Calculated properties

reaction Sc(Me-amd)Cp2* → Sc(CH3NC(CH3)NCH2)Cp2* + H* on Al/Sc-terminated Al3Sc(111) precovered with 6.9 CH3 per nm², 2.03 nm² cell, Me-amd: N,N'-dimethylacetamidinate by RPBE//rev-vdW-DF2 -> transition-state energy referenced to the vapour-phase reactant 2.62 eV